Simulation summary

SrInP (Pnma)
functional: PET-MAD-S 1.6 (machine-learned potential)
remark: without LO-TO splitting
highest optical phonon frequency at Γ: 319 cm⁻¹

LaAg3Al (I4mm)
functional: HSE06 hybrid DFT
remark: doubtful: it includes the strain energy of another functional's geometry
formation energy from the elements: -0.24 eV atom⁻¹

CaCu4In8 (C2/m), neutral In vacancy (site 4 of 4), 26-atom cell
functional: DFT (PBEsol)
DOS within ~0.4 eV of E_F: 0.340 states/eV per atom

ScVAsPO8 (Cm)
functional: PET-OMat-S (machine-learned potential)
volume per atom: 12.2 Å^3/atom

ZrCu₂Sn (P6₃/mmc), neutral V_Sn defect, periodic cell with 32 atoms
functional: DFT (PBEsol)
DOS within ~0.4 eV of E_F: 0.291 states/eV per atom

Ti₆CN₂ (P4₂/mnm)
functional: PBEsol+DMFT
maximum PM-phase persistent d-shell moment: 0.077 μ_B
max. d-shell μ_inst: 1.574 μ_B
mass enhancement factor: 1.186

Zr₄CN₃ (P1̄), neutral V_Zr defect (site 5 of 5), periodic cell with 32 atoms
functional: r2SCAN meta-GGA
DOS within ~0.4 eV of E_F: 0.233 states/eV per atom

ordered Sn₀.₁Ge₀.₃Si₀.₆ (Cm)
functional: M06-2X
remark: doubtful: the k-points may have missed a band edge, or a crossing of bands
calculated width of the largest electronic gap close to E_F: 2.671 eV
calculated electronic gap between occupied and empty levels: 2.671 eV